First-principles data

formula & case & theory & average bond length for the stretching mode [angstrom] \\
\hline
alpha-cristobalite SiO$_{2}$ (101) surface carrying 4.9 × 10¹⁴ single silanols/cm² & band of the O-H stretch of OH bonded to Hf and Si (one mode per cell) at the reacting site before the step O-HfCl(OH)2* + H2O → O-Hf(OH)3* + HCl (earlier: HfCl4 binds at O-H and loses Cl as HCl, then H2O replaces the grafted group's Cl with OH, releasing HCl (twice)), 1.6 nm² cell & PBEsol & 0.983 \\